DFT results

Sr₂GdO₄(100) [#55], film 15.3 angstroms in thickness by HISS => maximum local spin moment 6.833 Bohr magnetons
YbCuAl₂ [#12], Al_{Yb}⁰ defect (20-fold site), 36 atoms per supercell, pure elements as reference by DFT-HSE06 (remark: doubtful: it includes the strain energy of another functional's geometry) => energy of formation 2.0 eV
CaCuGa₂Sn [#5] by PET-OMAD-S (machine-learned potential) => volume 20 Å³/atom
Mg₂Zn₃S₄Se(010) [#44], film 7.8 angstroms in thickness by DFT-r2SCAN => electron affinity 3.3 eV
Ni₂PtF₈(001) [#12], film 12.5 angstroms in thickness by LDA+U (remark: not the ground state; doubtful: it includes the strain energy of another functional's geometry) => surface energy σ 0.5 J/m^2
Y₃Rh₂Ag [#123] by MACE-MPA-0 (machine-learned potential) (remark: without LO-TO splitting) => highest phonon wavenumber at q = 0 (without LO–TO splitting) 163 cm-1
Cu₃AsS₄ [#215], Pb_{As} defect, 1 of 4 replaced by vdW-DF-cx (remark: doubtful: it includes the strain energy of another functional's geometry) => substitution energy E_sub -0.5 eV
Sc₂BiSbSe₆ [#8] by rVV10 => theoretical bandgap energy 0.8 eV